First-principles data

Task: estimate the r2SCAN meta-GGA result for a 2D sheet of PbSe (bilayer, one layer rotated by 180°, Pb directly above Pb) (remark: doubtful).
Answer: electron affinity 5.83 eV